When titanium substituting for zinc together with added hydrogen near the amorphous Al₂O₃/amorphous InGaZn₄O₇ interface (d_int = 2.3 Å (in a-InGaZn₄O₇, from interface #1)) is calculated with HISS (remark: one site in one model; a metastable level in HSE06; the glass itself may hold the carrier; includes a wider rearrangement of the stack; the same calculation in HSE06 missed its lab check), the thermodynamic transition level ε(+3/+2) relative to the valence band maximum of amorphous InGaZn₄O₇ is 2.75 eV.